First-principles data

Within HSE06 on r2SCAN geometries, an O atom (bonded to 3 In and 1 Zn; 3.19 Å from the defect) at interstitial H (charge +1; as a hydroxyl; nearest metals In at 2.8 Å, In at 2.8 Å, Ga at 2.8 Å, In at 2.9 Å and Ga at 2.9 Å) in low-density a-InGaZnO4 (ρ = 4.75 g/cm³) (remark: such values missed their lab check; a learned potential made the glass) is found to have a C_Q (e²qQ/h) of ¹⁷O of 2.52 MHz.